DFT results

crystal & symmetry & case & experimental value & method & remark & result \\
\hline
lead hafnium zirconium oxide Pb2HfZrO6 & Amm2 & 1 + 1 superlattice & - & MACE-MPA-0+D3(BJ) (machine-learned potential) & - & formation energy -2.71 eV/atom \\
intermetallic CrIr & Pmma & - & - & optB88-vdW & - & density of states within about 0.4 eV of the Fermi energy 0.953 states/eV per atom \\
intermetallic Ti2MgZnGa2 & P-3m1 & 2 + 2 superlattice & - & GGA-PBEsol & - & formation energy -0.26 eV/atom \\
TaN & P-62m & - & band gap = 0 eV (ε, hexagonal, a metal, no gap) & HSE & - & calculated band gap E_g 0.00 eV \\
lanthanum cerium copper silicide LaCeCu2Si2 & P-3m1 & 1 + 1 superlattice & - & MACE-MPA-0 (machine-learned potential) & - & Debye temperature Θ_D from the average sound velocity 288.5 K \\
molybdenum palladium nickel germanide MoPdNi2Ge2 & P4mm & - & - & TASK & doubtful: the average over energy may be far from the value at the Fermi level itself, and can even change the other way & density of states within about 0.4 eV of the Fermi energy 0.710 states/eV per atom \\
Ce2CuAgO2S2 & P21/m & 2 + 2 superlattice & - & MACE-MPA-0 (machine-learned potential) & - & formation energy -2.00 eV/atom \\
Ca2ZrSiO6 & P4/mmm & 2 + 2 superlattice & - & HSE & - & calculated band gap E_g 5.22 eV \\
strontium calcium tin oxide Sr3Ca3Sn2O & P-3m1 & 2 + 2 superlattice & - & MACE-MPA-0 (machine-learned potential) & - & K_0 32 GPa \\
intermetallic Y2CrFeIn & Pmmm & 1 + 1 superlattice & - & r²SCAN & - & density of states within about 0.4 eV of the Fermi energy 0.882 states/eV per atom \\
hafnium zirconium titanium germanide HfZrTi2Ge8 & Pmm2 & 1 + 1 superlattice & - & r²SCAN & - & mean separation ⟨d⟩ between zirconium and its 10 closest neighbors 2.886 Å \\
B1 zirconium nitride & - & - & - & MS2 & - & density of states within about 0.4 eV of the Fermi energy 0.320 states/eV per atom \\